Calculated properties

With PBEsol on HSE06 geometries, we obtain for the mean line of the regular In atoms inside the amorphous InGaZn4O7 in a stack of a-Al2O3/a-InGaZn4O7 stack (remark: one small model of the interface) a standard deviation over atoms of the initial-state In 3d shift of 0.33 eV.
With PBEsol on HSE06 geometries, we obtain for the mean line of the regular In atoms inside the InP in a stack of Al2O3 on In-terminated InP(001) (remark: one small model of the interface) a standard deviation over atoms of the initial-state In 3d shift of 0.05 eV.